Simulation summary

* URh2Ge2 [I4/mmm], +2.4% uniaxial strain along [100], other dimensions held: PBEsol+SOC magnetic moment per atom 0.0 μB/atom
* Ba2CaMnO6 [Fm-3m]: rMS-RPBEl magnetic moment per atom 0.1 μB/atom
* Cu2GaMn [P4/mmm]: mTASK magnetic moment per atom 0.0 μB/atom
* Al10MnMo2Ni2 [Cm]: PBE magnetic moment per atom 0.2 μB/atom
* ClCoF [P21/m], spins up-up-down-down: TASK magnetic moment per atom 0.0 μB/atom
* Ca2Cl6Mn [R-3]: LDA magnetic moment per atom 0.6 μB/atom
* AsMnNi2 [P4/mmm], -0.8% biaxial strain in the (001) plane: r2SCAN magnetic moment per atom 0.1 μB/atom
* L10-ordered AuFe: r2SCAN magnetic moment per atom 1.5 μB/atom
* DyCuPb [P4/nmm]: r2SCAN magnetic moment per atom 1.6 μB/atom
* CoCu5Ru2 [P3m1]: vdW-DF-C09 magnetic moment per atom 0.2 μB/atom
* CoNi5 [P-62m], +2% biaxial strain in the (0001) plane: r2SCAN magnetic moment per atom 0.9 μB/atom
* FeO3Sc [P4mm]: rev-vdW-DF2 magnetic moment per atom 0.0 μB/atom